DFT results

At the transition-state theory on rev-vdW-DF2//r2SCAN+rVV10 level, the reaction SiH4(g) → SiH3* + H* (dissociative adsorption; SiH3 goes to the N atom and H to the Ga atom) at two bonded surface atoms (bare Ga and bare N) on bare GaN(11-20) (surface cell area 1.14 nm²) (remark: r2SCAN+rVV10 missed its lab check on barriers) shows a log10 of the rate of crossing the barrier in s⁻¹ (from the gas at 1 Torr, per free site, 700 °C) of 2.2, a log10 of the rate of crossing the barrier in s⁻¹ (from the gas at 1 Torr, per free site, 900 °C) of 2.3, a log10 of the rate of crossing the barrier in s⁻¹ (from the gas at 1 Torr, per free site, 1100 °C) of 2.3, a log10 of the rate constant of crossing the barrier in s⁻¹ (from the adsorbed state, 700 °C) of 10.6, a log10 of the rate constant of crossing the barrier in s⁻¹ (from the adsorbed state, 900 °C) of 11.0 and a log10 of the rate constant of crossing the barrier in s⁻¹ (from the adsorbed state, 1100 °C) of 11.3.